DFT results

Calculations on Mg2YIn3 [Cmmm] with LDA (remark: doubtful: it includes the strain energy of another functional's geometry) yield a formation energy of -0.38 eV/atom.